- GeMgMn(100) in P4/nmm, 9.6 Å film: DFT (PBEsol) DOS near E<sub>F</sub> (about ±0.2 eV) 0.698 states/eV per atom, spin polarization ratio near the Fermi energy -13.58 %, max. atomic spin moment m<sub>s</sub> 2.643 μ_B
- PoTi(10-10) in P6<sub>3</sub>/mmc, 12.9 Å film: DFT-LDA DOS near E<sub>F</sub> (about ±0.2 eV) 1.175 states/eV per atom
- Pt<sub>2</sub>Si<sub>3</sub>Ta(010) in Pmc2<sub>1</sub>, 9.3 Å film: DFT (r2SCAN) DOS near E<sub>F</sub> (about ±0.2 eV) 0.361 states/eV per atom
- Pt2Pd in I4/mmm: DFT (r2SCAN) DOS near E<sub>F</sub> (about ±0.2 eV) 1.816 states/eV per atom, avg. Fermi velocity v<sub>F</sub> 3.436 10⁵ m/s
- Al<sub>4</sub>NbRu<sub>5</sub>(101) in P4/mmm, 8.9 Å film: r²SCAN+D3(BJ)-ATM DOS near E<sub>F</sub> (about ±0.2 eV) 0.563 states/eV per atom
- CoFe<sub>3</sub>Ni<sub>6</sub>(010) in P2<sub>1</sub>/m, 8.0 Å film: WC DOS near E<sub>F</sub> (about ±0.2 eV) 0.963 states/eV per atom, spin polarization ratio near the Fermi energy -64.32 %, max. atomic spin moment m<sub>s</sub> 2.992 μ_B
- Ta2Mo5 in R-3m: DFT (r2SCAN) DOS near E<sub>F</sub> (about ±0.2 eV) 0.418 states/eV per atom
- IrPt(100) in P4/nmm, 9.6 Å film: r²SCAN+SOC DOS near E<sub>F</sub> (about ±0.2 eV) 1.264 states/eV per atom
- HfFeP in Pnma, (100) surface, 9.3 Å film: hybrid DFT (HSE06) DOS near E<sub>F</sub> (about ±0.2 eV) 0.367 states/eV per atom
- AuCu2Zn, (100) film, about 8 Å thick: vdW-DF-cx DOS near E<sub>F</sub> (about ±0.2 eV) 0.284 states/eV per atom
- Ag<sub>2</sub>Cu<sub>4</sub>Pt in R3m: hybrid DFT (HSE06) DOS near E<sub>F</sub> (about ±0.2 eV) 0.254 states/eV per atom
- Y2CuAl3 in P3m1: DFT (r2SCAN) DOS near E<sub>F</sub> (about ±0.2 eV) 0.386 states/eV per atom
- Pt, slab model of the (10-10) surface, about 10 Å thick, with Ag for the outermost Pt: WC DOS near E<sub>F</sub> (about ±0.2 eV) 0.774 states/eV per atom
- Ga<sub>2</sub>In<sub>2</sub>IrSr(001) in Pmma, 14.5 Å film: hybrid DFT (HSE06) DOS near E<sub>F</sub> (about ±0.2 eV) 0.404 states/eV per atom
- AgHf(001) in P4/nmm, 19.6 Å film: hybrid DFT (HSE06) DOS near E<sub>F</sub> (about ±0.2 eV) 0.573 states/eV per atom
- C<sub>3</sub>Si<sub>5</sub> in P3m1: DFT (r2SCAN) DOS near E<sub>F</sub> (about ±0.2 eV) 0.167 states/eV per atom